DFT results

We ran rev-vdW-DF2 on the surface reaction CoH(PF3)4(ads) → Co(PF3)4(ads) + H(ads) on Co/Si-terminated CoSi(100) initially covered with PF3 at 2.6 per nm² (cell cross-section 1.56 nm^2) and found that its length of the breaking Co-H bond in the transition state is 2.88 Å, its magnitude of the imaginary frequency at the transition state in the rigid-slab approximation is 278 1/cm, its total net Bader charge of the adsorbed species in the TS geometry is -0.68 e and its ZPE(TS) − ZPE(reactant state) is -0.09 eV.